Calculated properties

According to r2SCAN, an O atom (bonded to 1 In, 1 Ga and 1 Zn; 3.82 Å from the defect) at an O vacancy holding two H (charge 0; as two H on metals; the missing O was bonded to 4 In; nearest metals In at 2.1 Å, In at 2.3 Å, In at 2.3 Å, In at 2.5 Å and Zn at 3.5 Å) in low-density a-InGaZnO$_{4}$ (ρ = 5.53 g/cm³) (remark: such values missed their lab check; a learned potential made the glass; the structure isn't a minimum in HSE06) has a quadrupole coupling C_Q of ¹⁷O of 5.47 MHz and a field-gradient asymmetry η of 0.50.